{"compound": "hexagonal Ce2In", "space_group": "P6_3/mmc", "method": "HSE06 hybrid DFT", "DOS within ~0.2 eV of E_F [states/eV per atom]": 0.491, "DOS spin polarization near E_F [%]": 38.28, "maximum spin magnetic moment on a single atom [Bohr magnetons]": 1.318}
{"compound": "monoclinic Fr2Zn2Te3", "space_group": "C2/m", "method": "HSE06 hybrid DFT", "computed energy band gap [eV]": 1.37}
{"compound": "TiAl3-type Pd3In", "space_group": "I4/mmm", "system": "Ca substituting for Pd (site 2 of 2), 1 in 24", "method": "HSE06 hybrid DFT", "DOS within ~0.4 eV of E_F [states/eV per atom]": 0.271}
{"compound": "YbCuSb2", "space_group": "P4/nmm", "system": "(101) surface, 11.7 Å film", "method": "DFT (PBEsol)", "surface formation energy [J/m2]": 0.81}
{"compound": "monoclinic CdHg4ZnS6", "space_group": "Cm", "system": "(010)-oriented surface, 12.2 Å film", "method": "DFT-LDA", "computed energy band gap [eV]": 0.70}
{"compound": "trigonal Li3CeBi2", "space_group": "P-3m1", "method": "r2SCAN meta-GGA", "formation enthalpy [eV per atom]": -0.85}
{"compound": "Zr6RhSn", "space_group": "Pm-3", "method": "rev-vdW-DF2", "DOS within ~0.4 eV of E_F [states/eV per atom]": 1.128}
{"compound": "tetragonal CdSn4Se5", "space_group": "I4/m", "method": "r2SCAN meta-GGA", "V/N [Å3/atom]": 26.6}